First-principles data

Compound & Case & Functional & Highest occupied level relative to vacuum on the atom side [eV] & E_LUMO vs. vacuum level on the side with the atom [eV] \\
\hline
K adatom on a free-standing 1H-WSe2 monolayer with two neighbouring V_Se2 column vacancies, top and bottom Se missing in each & adatom binding site, substrate supercell of 77 atoms & r²SCAN+rVV10 & -4.37 & -3.90 \\
single silver adatom on suspended monolayer GaS without defects & adatom binding site, substrate supercell of 64 atoms & r²SCAN+rVV10 & -4.28 & -3.74 \\
Cu adatom on freestanding h-BN monolayer with one missing hexagonal ring (six atoms) & adatom binding site, substrate supercell of 66 atoms & HSE06+rVV10 on r²SCAN+rVV10 geometries & -4.90 & -2.97 \\
single W atom on free-standing monolayer 1H-MoS2 with a V_MoS3 vacancy complex (one Mo and three neighbouring S, cut from the upper face) & adsorbed from above, 77-atom sheet supercell & r²SCAN+rVV10 & -5.83 & -5.32 \\